Calculated properties

[r2SCAN] CrFeNi6 (P4/mmm), substitutional platinum on the nickel site (next to 2 Cr, 2 Fe and 8 Ni), 1 in 24: substitution energy E_sub = -0.49 eV
[PET-OMAD-S (machine-learned potential)] In3Al2As4Sb (Imm2): lowest optical-branch frequency at the BZ center (negative for an imaginary mode) = 40.25 1/cm